1. CdHgTe2 [P-4m2, No. 115], external pressure of 1 GPa: HSE computed band gap Eg 0.7 eV